Computed values

r2SCAN meta-GGA gives NbV7W6 (space group Pm, No. 6) (remark: doubtful: it includes the strain energy of another functional's geometry) an alloy formation enthalpy from the R-3m parent compounds V4W3 and Nb4W3 of 14.20 meV per atom.